LAK on r²SCAN geometries run on a-GaZnO (Ga:Zn = 5:1), O atom (bonded to 3 Ga at 1.84 to 1.95 Å), undefected host, quenched structure no. 6 (remark: such values missed their lab check; a learned potential made the glass) finished: quadrupole coupling C_Q of ¹⁷O = 5.21 MHz
r2SCAN run on amorphous In-Ga oxide (In:Ga = 1:5), O atom (bonded to 1 In and 2 Ga; 3.05 Å from the defect) at interstitial H (charge +1; as a hydroxyl; nearest metals Ga at 2.3 Å, Ga at 2.5 Å, In at 2.5 Å, Ga at 2.6 Å and Ga at 3.0 Å) (remark: such values missed their lab check; a learned potential made the glass) finished: quadrupole coupling C_Q of ¹⁷O = 4.05 MHz, field-gradient asymmetry η = 0.46
LAK on r²SCAN geometries run on a-InGaO (In:Ga = 1:2), O atom (bonded to 1 In and 2 Ga; 3.01 Å from the defect) at interstitial H (charge +1; as a hydroxyl; nearest metals Ga at 2.4 Å, Ga at 2.5 Å, In at 2.6 Å, Ga at 2.9 Å and In at 3.3 Å) (remark: such values missed their lab check; a learned potential made the glass; includes a lasting rearrangement of the glass) finished: quadrupole coupling C_Q of ¹⁷O = 4.74 MHz
LAK on r²SCAN geometries run on amorphous In-Zn oxide (In:Zn = 1:2), O atom (bonded to 2 In and 2 Zn; 3.77 Å from the defect) at interstitial H (charge +1; as a hydroxyl; nearest metals Zn at 2.4 Å, Zn at 2.5 Å, Zn at 2.6 Å, In at 2.7 Å and Zn at 3.0 Å) (remark: such values missed their lab check; a learned potential made the glass) finished: quadrupole coupling C_Q of ¹⁷O = -2.20 MHz